Simulation summary

Crystal, System, Functional, r_Ru–C (extra reactant–reactant bond) [Å], MBO of the extra Ru–C bond between the two reactants, Overall charge on the first reactant's atoms by Hirshfeld (stockholder) partitioning [e], net spin population on the first reactant fragment
entrance complex for the RuCl3 + CH3Cl abstraction channel of the gas-phase RuCl4 + CH3 reaction, spin multiplicity 2, ωB97X-D3(BJ), 2.01, 1.03, -0.07, 1.03